1. hydroxyl-covered monoclinic HfO2(-111) with OH densities of 2.3 nm⁻² (terminal) and 2.3 nm⁻² (bridging), Hf atom (in HfI3; bonded to 3 I, and to 3 O of the surface) of the adsorbed product of the step O-H* + HfI4 → O-HfI3* + HI, coverage = 0.76/nm2: HSE06 ΔSCF on r2SCAN+rVV10 geometries (remark: its lab check passed, but had no case like this; its calibration, in a metal, may not carry over; the product may have lower forms; less sure for a transition metal in a compound) EB(Hf 4f7/2) (adsorbate-free surface E_vac = 0, calibrated to one experimental line) 21.69 eV